Computed values

[HSE06] Sc4AsP3 (space group No. 65): calculated Eg = 0.00 eV
[HSE06] BaLa3Ni2O8 (space group No. 38): calculated Eg = 1.42 eV
[HSE06] CaAm2(BO3)2 (space group No. 12): calculated Eg = 0.96 eV
[r2SCAN+rVV10] Rb4Pt2AsP (space group No. 38): calculated Eg = 0.00 eV
[GW (G₀W₀@r2SCAN)] LaTaON2 (space group No. 69): calculated Eg = 1.59 eV; vs measured: LaTaON2 (phase not stated): optical gap = 2.0 eV (powder, diffuse reflectance onset)
[HSE06] CsCr5Te8 (space group No. 12): calculated Eg = 0.00 eV
[HSE06] K4MgCl6 (space group R-3c): calculated Eg = 6.49 eV
[HSE06] Ti(SO4)2·2H2O (space group No. 14): calculated Eg = 4.12 eV
[HSE06] NiMo6Se8 (space group No. 1): calculated Eg = 0.00 eV
[r2SCAN] Ti11Se4 (space group No. 12): calculated Eg = 0.00 eV
[HSE06] Rb3UI2Br6 (space group No. 12): calculated Eg = 1.50 eV
[r2SCAN+rVV10] IrV3Te8 (space group No. 12): calculated Eg = 0.00 eV
[HSE06] C11H15N3O4S (space group No. 2): calculated Eg = 3.31 eV
[HSE06] CsGd(SeO4)2 (space group No. 147): calculated Eg = 6.19 eV
[HSE06] MnSO3 (space group No. 148): calculated Eg = 5.51 eV
[HSE06] Fr2PaOCl5 (space group No. 107): calculated Eg = 5.25 eV
[HSE06] Rb2LiRhBr6 (space group No. 164): calculated Eg = 2.83 eV
[HSE06] AgCu3Pd4O12 (space group Im-3): calculated Eg = 0.00 eV
[HSE06] Eu2Co(SO4)2(TeO3)2 (space group No. 2): calculated Eg = 1.21 eV
[HSE06] TlCuMnCl6 (space group C2): calculated Eg = 1.24 eV
[HSE06] Ca2CoTiO6 (space group P21/c): calculated Eg = 2.44 eV
[HSE06] GdTbCl6 (space group No. 5) (remark: 4f levels left out): calculated Eg = 5.73 eV
[HSE06] CaTa2O6 (space group No. 162): calculated Eg = 5.85 eV; vs measured: CaTa2O6 (phase not stated): band gap = 4.0 eV
[HSE06] Mo3SeCl7 (space group No. 156): calculated Eg = 2.39 eV